Simulation summary

Task: estimate the r2SCAN meta-GGA result for CuAgMnSnSe4 [I-4].
Answer: net moment 0.6 μB per atom

Q: What does GGA-PBEsol give for Al3InN2PAs [Cm]?
A: The density of states within about 0.4 eV of the Fermi level is 0.191 states/eV per atom, the highest zone-centre vibration of the computed cell is 646.4 cm⁻¹ and the energy of mixing from In4N2PAs and Al4N2PAs in the Cm structure is 68.31 meV/atom.